[optB88-vdW//rev-vdW-DF2] splitting of chemisorbed SiF4 into adsorbed SiF3 and a fluorine adatom on Si-terminated C54-type TiSi2(111) (remark: not checked against measurements): reaction energy with each species adsorbed separately = -0.12 eV
[r2SCAN-D4//ωB97X-D3(BJ)] the gas-phase dissociative electron attachment e⁻ + ZnEt(vinyl) → Zn(vinyl) + C2H5⁻ (remark: not checked against measurements): thermodynamic threshold energy at 0 K = 3.10 eV